Computed values

Task: estimate the PBEsol result for half-Heusler TiNiGe (F-43m).
Answer: lattice constant a 5.592 Å, density 6.808 g/cm³ and mean distance to the nearest neighbour 2.421 Å
When TiNiGe (NiTiSi type, Pnma) is measured, the density is 7.11 g/cm³ (293 K, X-ray density, X-ray diffraction).

Task: estimate the PBEsol result for Be (P6₃/mmc) (at 2.5 GPa).
Answer: lattice constant a 2.238 Å, lattice constant c 3.543 Å, density 1.948 g/cm³, mean distance to the nearest neighbour 2.192 Å, shortest distance from Be to its first shell of neighbours 2.192 Å and longest distance from Be to its first shell of neighbours 2.238 Å
In the lab, Be (P63/mmc) at ambient pressure shows a density of 1.86 g/cm³ (fiber). In the lab, Be (hex, P63/mmc) at ambient pressure shows a = 2.286, c = 3.584 Å.